Simulation summary

r2SCAN+rVV10 predicts that H2O2 adsorbed on hydroxylated monoclinic ZrO2(-111), with 4.5 bridging OH per nm² (coverage 0.75 per nm², intact) (remark: at best metastable, as a reacted form is lower in r2SCAN+rVV10; a bond of the surface opens) has an adsorbate charge state from Bader charge analysis (net charge, electron gain negative) of -0.05 e and an adsorption-induced vacuum level shift of 0.34 eV.